Simulation summary

formula & case & method & remark & result \\
\hline
Langmuir–Hinshelwood step MoOF$_4$* + Al* → MoOF$_3$* + AlF* on the (110) surface of Mo precovered with 14.3 Al per nm² & supercell area of 1.12 nm² & harmonic transition-state theory on RPBE//rev-vdW-DF2 & an adsorbed state may be short-lived; it may split as it lands; the saddle has no imaginary mode on a rigid slab; may be too fast, as any rise to the separated fragments isn't counted & log₁₀(k$_1$/s⁻¹), forward step, per site with θ = 1 for each adsorbed reactant, T = 200 °C 6.5; log₁₀(k$_1$/s⁻¹), forward step, per site with θ = 1 for each adsorbed reactant, T = 300 °C 7.6; log₁₀(k$_1$/s⁻¹), forward step, per site with θ = 1 for each adsorbed reactant, T = 400 °C 8.4 \\
reaction Ir(MeCp)* → Ir* + (MeCp)* on Ir(100) & - & harmonic transition-state theory on optB88-vdW//rev-vdW-DF2 & the same calculation in rev-vdW-DF2 missed its lab check on barriers & log10(k$_1$/s⁻¹), forward step, T = 200 °C -2.7; log10(k$_1$/s⁻¹), forward step, T = 300 °C -0.2; log10(k$_1$/s⁻¹), forward step, T = 400 °C 1.6; base-10 logarithm of the per-site reverse rate constant in s⁻¹ at 300 °C and unit coverages 0.0 \\